Computed values

We ran DFT-PBE on Si2VZr [R-3m] and found that its stiffness matrix element C44 is 82.03 GPa, its Drude plasma energy ħω_p averaged over directions is 3.828 eV, its intraband plasma energy for polarisation parallel to the basal plane is 3.983 eV, its free-carrier plasma energy in the c direction is 3.499 eV, its directionally averaged resistivity–mean free path product is 11.77 10⁻¹⁶ Ω m² and its basal-plane ρλ is 10.65 10⁻¹⁶ Ω m².
When Al2Co2Ga [P3m1] is calculated with MACE-MPA-0 (machine-learned potential), the stiffness matrix element C44 is 64.84 GPa.
When AgNa2N [P4/mmm] is calculated with PET-OMat-S (machine-learned potential), the stiffness matrix element C44 is 7.15 GPa, the Voigt-Reuss-Hill Poisson ratio ν_VRH is 0.292, the polycrystalline longitudinal sound velocity is 4.231 km s⁻¹, the transverse sound velocity v_t of the polycrystalline aggregate is 2.295 km s⁻¹ and the Debye temperature from elastic wave velocities is 264.1 K.
When Ag3Pt [Pm-3m] is calculated with DFT-r2SCAN, the stiffness matrix element C44 is 54.67 GPa, the Voigt-Reuss-Hill Poisson ratio ν_VRH is 0.377, the polycrystalline longitudinal sound velocity is 3.783 km s⁻¹, the transverse sound velocity v_t of the polycrystalline aggregate is 1.683 km s⁻¹ and the Debye temperature from elastic wave velocities is 221.6 K.
We ran MACE-MPA-0 (machine-learned potential) on Ga2Al2AsSb3 [P-4m2] and found that its stiffness matrix element C44 is 35.95 GPa, its Voigt-Reuss-Hill Poisson ratio ν_VRH is 0.288, its H_V (empirical estimate) is 3.992 GPa, its polycrystalline longitudinal sound velocity is 4.373 km s⁻¹, its transverse sound velocity v_t of the polycrystalline aggregate is 2.384 km s⁻¹ and its Debye temperature from elastic wave velocities is 259.9 K.
We ran DFT-PBEsol on AgInLi2 [Fm-3m] and found that its stiffness matrix element C44 is 43.56 GPa and its Voigt-Reuss-Hill Poisson ratio ν_VRH is 0.306.
We ran PET-OMat-S (machine-learned potential) on C2ReSc [P63/mmc] and found that its stiffness matrix element C44 is 178.9 GPa, its Voigt-Reuss-Hill Poisson ratio ν_VRH is 0.237, its polycrystalline longitudinal sound velocity is 7.064 km s⁻¹, its transverse sound velocity v_t of the polycrystalline aggregate is 4.148 km s⁻¹ and its Debye temperature from elastic wave velocities is 618.3 K.
We ran DFT-PBEsol on N3Sc2Y [P-3m1] (remark: doubtful) and found that its stiffness matrix element C44 is 146.7 GPa, its Voigt-Reuss-Hill Poisson ratio ν_VRH is 0.195, its polycrystalline longitudinal sound velocity is 8.800 km s⁻¹, its transverse sound velocity v_t of the polycrystalline aggregate is 5.415 km s⁻¹ and its Debye temperature from elastic wave velocities is 772.0 K.
When OsTa2W [Fm-3m] is calculated with DFT-PBE, the stiffness matrix element C44 is 118.2 GPa, the Voigt-Reuss-Hill Poisson ratio ν_VRH is 0.289, the polycrystalline longitudinal sound velocity is 4.941 km s⁻¹, the transverse sound velocity v_t of the polycrystalline aggregate is 2.692 km s⁻¹ and the Debye temperature from elastic wave velocities is 351.0 K.
We ran PET-OMAD-S (machine-learned potential) on Cd4S5TeZn2 [P3m1] and found that its stiffness matrix element C44 is 15.62 GPa.
When PtSb3Sc5 [P63/mcm] is calculated with MACE-MPA-0 (machine-learned potential), the stiffness matrix element C44 is 39.12 GPa, the Voigt-Reuss-Hill Poisson ratio ν_VRH is 0.269, the polycrystalline longitudinal sound velocity is 4.353 km s⁻¹, the transverse sound velocity v_t of the polycrystalline aggregate is 2.449 km s⁻¹ and the Debye temperature from elastic wave velocities is 290.6 K.
When CNRu2Ti2 [I-4m2] is calculated with PET-OMat-S (machine-learned potential), the stiffness matrix element C44 is 54.34 GPa.
We ran PET-OMat-S (machine-learned potential) on As3Hg4K [P4/mmm] (remark: doubtful: it relaxed to a cell whose proportions differ from the given one's by over 8%) and found that its stiffness matrix element C44 is 6.25 GPa, its Voigt-Reuss-Hill Poisson ratio ν_VRH is 0.424, its polycrystalline longitudinal sound velocity is 2.253 km s⁻¹, its transverse sound velocity v_t of the polycrystalline aggregate is 0.816 km s⁻¹ and its Debye temperature from elastic wave velocities is 91.69 K.
When In2Ga3P5 [R3m] is calculated with MACE-MPA-0 (machine-learned potential), the stiffness matrix element C44 is 31.27 GPa, the Voigt-Reuss-Hill Poisson ratio ν_VRH is 0.291, the H_V (empirical estimate) is 5.324 GPa, the polycrystalline longitudinal sound velocity is 5.304 km s⁻¹, the transverse sound velocity v_t of the polycrystalline aggregate is 2.882 km s⁻¹ and the Debye temperature from elastic wave velocities is 335.5 K.
When InGaSb2 [P3m1] is calculated with PET-OMat-S (machine-learned potential), the stiffness matrix element C44 is 17.94 GPa, the Voigt-Reuss-Hill Poisson ratio ν_VRH is 0.273, the H_V (empirical estimate) is 3.175 GPa, the polycrystalline longitudinal sound velocity is 3.554 km s⁻¹, the transverse sound velocity v_t of the polycrystalline aggregate is 1.987 km s⁻¹ and the Debye temperature from elastic wave velocities is 204.6 K.
When CdLuSn [F-43m] is calculated with DFT-PBEsol, the stiffness matrix element C44 is 8.57 GPa, the Drude plasma energy ħω_p averaged over directions is 5.117 eV, the directionally averaged resistivity–mean free path product is 12.32 10⁻¹⁶ Ω m², the Voigt-Reuss-Hill Poisson ratio ν_VRH is 0.426, the polycrystalline longitudinal sound velocity is 2.800 km s⁻¹ and the transverse sound velocity v_t of the polycrystalline aggregate is 1.002 km s⁻¹.